Simulation summary

GGA-PBE run on Mg₂CdZnO₄ [P3m1, no. 156], (112̄0) in-plane biaxial strain of +1.2% finished: lattice constant a = 3.388 Å, lattice constant c = 11.03 Å, density = 4.454 g/cm³, mean distance to the nearest neighbour = 2.024 Å, shortest distance from Cd to its first shell of neighbours = 2.177 Å, longest distance from Cd to its first shell of neighbours = 2.266 Å
GGA-PBE run on Ta₂O₅ [Pmmn, no. 59], -0.5% [001] uniaxial strain finished: longest distance from Ta to its first shell of neighbours = 2.226 Å, mean transverse strain = 0.089 %
LAK run on NaNiTe₂ [C2/c, no. 15] finished: density of states within about 0.2 eV of the Fermi level = 0.340 states/eV per atom, spin polarisation near the Fermi level = -25.82 %, largest spin moment on one atom = 0.597 μB
mBJ run on MgPbZnS3 [P3m1] finished: calculated smallest direct gap = 2.658 eV